Calculations on HfZrTi2Mo2N6 (Pm) (+2% biaxial strain in the (001) plane, other dimensions held) with PET-OMAD-S (machine-learned potential) yield an energy relative to the unstrained cell of 14.19 meV/atom and a mean in-plane stress, positive in tension of 10.60 GPa.

With DFT-PBEsol, we obtain for Li2TaNbO6 (R3) (uniaxial strain ∥ [0001]: -2.25%) an energy relative to the unstrained cell of 3.674 meV/atom and a uniaxial stress, positive in tension of -4.767 GPa.